First-principles data

Xe (No. 225), 4.5 GPa by r2SCAN+D3(BJ) → volume per atom 41 A^3/atom
P<sub>2</sub>O<sub>2</sub>Se (No. 139) by MS0 → volume per atom 13 A^3/atom